DFT results

compound & space group & functional & formation energy [eV/atom] & experiment \\
\hline
trigonal O$_3$W & P31c & r²SCAN+D4 & -2.29 & O3W (monoclinic, P21/c): formation enthalpy -842.7 kJ/mol, or -2.184 eV/atom (298 K) \\
orthorhombic Cs$_2$Ni$_3$Sb$_4$ & Cmcm & r2SCAN & -0.24 & - \\
monoclinic FeGe$_2$O$_7$Sc & C2 & r²SCAN+U & -2.31 & - \\
cubic BaF$_3$Na & Pm$\bar{3}$m & PBE & -3.27 & - \\